{"compound": "OH-terminated amorphous TiO2 (4.1 OH nm⁻²)", "system": "reaction [C6H6N]* + MoCl5 → Cl* + [C6H6N]MoCl4 at a full inhibitor layer of aniline (bound by aniline + OH* → C6H6N* + H2O; 2.7 per nm²), less one molecule per cell,, in-plane cell area 1.46 nm²", "method": "optB88-vdW//r2SCAN+rVV10", "remark": "not checked against measurements; one patch of a glass that a learned potential made; the separated products may be too high", "ΔE_r for non-interacting reactants going to non-interacting products [eV]": -0.77}
{"compound": "the aqueous cleavage of the Si-Si bond of SiH2(SiH3)-SiH3 (a cluster model of silicon) by OH⁻", "system": "3 further explicit waters, etchant at 1 mol/L, associative path", "method": "ωB97M-V/C-PCM//B3LYP-D4", "remark": "this method missed its lab check; in ωB97M-V/SMD it lies below a neighboring minimum, so is no barrier from that side", "Gibbs free energy change at 25 °C from the isolated reactants to the third transition state (transfer of hydrogen) [kJ mol⁻¹]": 28.1}
{"compound": "methyl-terminated amorphous SiO2 with residual OH (2.8 Si-CH3 and 1.4 OH per nm²), a model of SiOCH", "system": "reaction O-H* + Ru(PhEt)(Et-chd) → O-Ru(PhEt)(Et-chd·H)* (Ru(PhEt)(Et-chd) = (1-ethyl-1,4-cyclohexadiene)(ethylbenzene)ruthenium) at a full inhibitor layer of butylphosphonic acid (bound by BuPO3H2 + OH* → PC4H10O3* + H2O; 0.7 per nm²), surface cell area 1.45 nm², p = 10 Pa", "method": "transition-state theory on r2SCAN+rVV10", "remark": "not checked against measurements; one patch of a glass that a learned potential made; the product can fall back, so it assumes a further step that takes 1 s; the slab may have a lower form; with estimated vibrations", "log₁₀ of the net reaction rate per surface site (s⁻¹) at 150 °C, side reactions ignored": -17.9, "log₁₀ of the net reaction rate per surface site (s⁻¹) at 250 °C, side reactions ignored": -17.6, "log₁₀ of the net reaction rate per surface site (s⁻¹) at 350 °C, side reactions ignored": -17.3}
{"compound": "Σ9 (110) twist grain boundary in fcc Al", "method": "LAK + Landauer transport", "remark": "the same calculation in r2SCAN missed its lab check", "areal resistance [fΩ m²]": 0.492, "R̄ [%]": 39.7, "Landauer–Büttiker conductance per unit area [×10¹⁵ S/m²]": 0.8064}
{"compound": "amorphous In-Ga-Zn oxide (In:Ga:Zn = 2:1:3)", "system": "O vacancy holding one H (charge 0; as H on metal; the missing O was bonded to 2 In and 2 Zn; nearest metals Zn at 1.9 Å, In at 2.0 Å, Zn at 2.0 Å, In at 2.5 Å and In at 3.5 Å)", "method": "HSE06", "remark": "not checked against measurements; a learned potential made the glass; it may ionize in a larger cell", "ΔE vs. the mean of the q+1 and q−1 charge states (state q never stable if ΔE > 0) [eV]": 0.30}
{"compound": "amorphous Ga-Zn-O with Ga:Zn = 5:1", "system": "Ga atom (bonded to 4 O; 3.66 Å from the defect) at an O vacancy (charge 0; the missing O was bonded to 2 Ga and 1 Zn; nearest metals Ga at 1.6 Å, Ga at 1.8 Å, Zn at 2.5 Å, Ga at 3.0 Å and Ga at 3.3 Å)", "method": "HSE06 on r2SCAN geometries", "remark": "such values missed their lab check; a learned potential made the glass", "⁷¹Ga quadrupole coupling C_Q (eQV_zz/h) [MHz]": 12.2}
{"compound": "WC", "space_group": "P-6m2", "system": "randomly placed C vacancies, 5.9 per 100 lattice sites, or 12% of the C sites", "method": "PBEsol", "typical nearest-neighbour C–C separation [angstrom]": 2.83, "typical shortest C–W distance for each C atom [angstrom]": 2.17, "typical nearest-neighbour W–W separation [angstrom]": 2.82}
{"compound": "OH-terminated amorphous Ta2O5 (4.7 OH nm⁻²)", "system": "HfCl4 adsorbed on a full inhibitor layer of bis(dimethylamino)dimethylsilane (bound by SiMe2(NMe2)2 + H* → SiC4H12N* + C2H7N; 3.1 per nm²), in-plane cell area 1.27 nm²", "method": "transition-state theory on HSE06-D3(BJ)//r2SCAN+rVV10", "remark": "not checked against measurements; one patch of a glass that a learned potential made; the slab has a lower form; with estimated vibrations", "log10 of the rate coefficient for molecular desorption in s⁻¹ at 150 °C": 11.5, "log10 of the rate coefficient for molecular desorption in s⁻¹ at 250 °C": 12.5}
{"compound": "HfNi4P2", "space_group": "P42/mnm", "system": "r2SCAN structure", "method": "r2SCAN with spin–orbit coupling + Boltzmann transport with a constant relaxation time", "remark": "the same calculation in r2SCAN missed its lab check on Hall coefficients for a constant mean free path", "normal Hall coefficient at 295 K (low field along a, negative for n-type conduction) [×10⁻¹⁰ m³/C]": 1.37, "ordinary Hall coefficient R_0 in the low-field limit (T = 295 K, H ∥ c, negative for electrons) [×10⁻¹⁰ m³/C]": 2.64, "ordinary ⟨R_H⟩ (295 K, B → 0, orientation average) [×10⁻¹⁰ m³/C]": 1.79}
{"compound": "Ta", "space_group": "Im-3m", "system": "O trapped at a vacancy", "method": "RPBE on rescaled r2SCAN geometries", "remark": "not checked against measurements", "log10 of the vacancy-to-host-atom ratio at which half of the oxygen is trapped at 100 °C": -12.7, "log10 of the vacancy-to-host-atom ratio at which half of the oxygen is trapped at 400 °C": -7.2, "log10 of the vacancy-to-host-atom ratio at which half of the oxygen is trapped at 800 °C": -4.6}
{"compound": "low-density a-InGaZnO4 (ρ = 5.53 g/cm³)", "system": "O atom (bonded to 1 In and 2 Ga; 3.76 Å from the defect) at interstitial H (charge -1; as a hydroxyl; nearest metals In at 2.6 Å, Ga at 2.6 Å, Ga at 3.1 Å, In at 3.3 Å and Ga at 3.4 Å)", "method": "HSE06 on r2SCAN geometries", "remark": "such values missed their lab check; a learned potential made the glass; metals trap two of the electrons, and in HSE06 such forms are almost never as stable as charge +1; the sign means little, as η is near 1", "electric quadrupole coupling constant C_Q of the O-17 nucleus [MHz]": -5.37}
{"compound": "Si(001)-2x1:Cl", "system": "reaction SiCl2(g) + Cl* → SiCl3* (insertion in a surface bond) at a surface Si atom, in-plane supercell area 2.36 nm²", "method": "r2SCAN+rVV10", "TS distance between the two Si atoms that become bonded [angstrom]": 2.74, "transition-state interatomic distance of the Si–Cl bond made in the reaction [angstrom]": 2.48, "d(Si–Cl) at the TS (bond cleaved) [angstrom]": 2.23, "lower bound on the imaginary mode frequency at the first-order saddle point [cm-1]": 93}